First-principles data

- In4SbP3 (Cm): PET-MAD-S 1.6 (machine-learned potential) longitudinal wave speed cL in a polycrystal 4.340 km/s, isotropic aggregate VS 2.340 km/s, ΘD (elastic) 256.6 K
- antiperovskite Sc3InN (Pm-3m), -3.6% uniaxial strain along [110], other dimensions held: DFT-r2SCAN (remark: without LO-TO splitting) highest Γ-point phonon frequency 528 cm^-1
- Li3NbSe3Te (R3m): DFT-PBEsol static dielectric constant ε0 4.7
- Cr3Ti (Immm): DFT (LDA) electronic density of states near the Fermi level (within about 0.2 eV) 0.797 states/eV per atom, average Fermi velocity 3.752 10⁵ m/s
- ZnHgMg2Se4 (P-4m2): DFT-r2SCAN ΔEf -0.99 eV atom⁻¹
- RuMoTaHf (P4mm): DFT-PBEsol cell volume per atom 16.5 Å^3/atom
- MgCs2SiS4 (I-42m): r²SCAN+D3(BJ)-ATM+SOC ΔEf -1.39 eV atom⁻¹
- Rh2Ru4WTa (P4/mmm): HSE12s electronic density of states near the Fermi level (within about 0.2 eV) 0.643 states/eV per atom
- VLiF6 (C2/m), uniaxially strained by -2.4% along [001]: DFT-r2SCAN frequency of the lowest Γ-point optical mode (negative values denote imaginary frequencies) -41.20 cm^-1, mean high-frequency relative permittivity 2.463, long-wavelength refractive index n∞ averaged over polarisation directions 1.569
- Ga2In2N3As (Pmm2): DFT-HSE06 isotropic aggregate VS 2.900 km/s, ΘD (elastic) 384.8 K
- GaAu2MgCa (F222): HSEsol cell volume per atom 20.8 Å^3/atom
- Al3BN2P2 (P-4m2), +1.6% equibiaxial strain in (001): DFT-HSE06 cell volume per atom 13.0 Å^3/atom
- TaRbF6 (Fm-3m): SG4 frequency of the lowest Γ-point optical mode (negative values denote imaginary frequencies) 17.25 cm^-1, mean high-frequency relative permittivity 1.687, long-wavelength refractive index n∞ averaged over polarisation directions 1.299, refractive index difference ne − no 0.000
- ZnCdS2 (R3m), uniaxially strained by -2.4% along [0001]: DFT-PBEsol calculated Eg 1.32 eV
- Si2SnGe (Fmm2): DFT-HSE06 calculated Eg 0.32 eV
- Hg7Se6Te (R3m): SevenNet-0+D3(BJ) (machine-learned potential) cell volume per atom 30.3 Å^3/atom